Simulation summary

* ZnZrO₃ (zinc zirconate) [R3̄, #148]: DFT (PBEsol) B_0 166 GPa
* Ti2Pt [I4/mmm]: DFT (r2SCAN) minimum optical phonon frequency ω_min at the Γ point (imaginary modes negative) 142.7 cm^-1
* cubic manganese hexafluorozirconate, +1% biaxial strain in the (001) plane, other dimensions held: DFT (PBEsol) highest spin moment of any atom 4.365 μB, E_strained − E_unstrained 2.029 meV/atom, average of the two in-plane principal stresses (tension taken as positive) 1.813 GPa
* Ca₄SeTe₃ [Cmmm, #65], +3% uniaxial strain along [010], other dimensions held: DFT (r2SCAN) theoretical lowest direct bandgap 2.021 eV
* RbO3Cl [P21/m], on the lattice of KO3Cl: PBE0-1/3 theoretical lowest direct bandgap 9.106 eV
* Ta-Mo compound Ta₄Mo₃ [P6/mmm, #191], on the lattice of Ta4Cr3: DFT (r2SCAN) theoretical bandgap 0.00 eV
* GeSi₅ [I4̄m2, #119], -0.8% uniaxial strain along [001]: PET-OMat-S (machine-learned potential) atomic volume 20.8 A^3/atom
* NbVInC (niobium vanadium indium carbide) [P3̄m1, #164]: DFT (PBEsol) (remark: without LO-TO splitting) highest-frequency Γ mode without LO–TO splitting 683 cm^-1
* Ga4BAs5 [I-4]: DFT (PBEsol) minimum optical phonon frequency ω_min at the Γ point (imaginary modes negative) 94.46 cm^-1
* Ti₂HfGeO₈ [Imm2, #44]: DFT (PBEsol) ΔE_f -2.88 eV atom⁻¹
* Bi₂CaSO₃ [Cm, #8]: DFT (PBEsol) B_0 29 GPa
* Au-In-Ag compound AuInAg₂ [P4/mmm, #123]: MS2 atomic volume 18.1 A^3/atom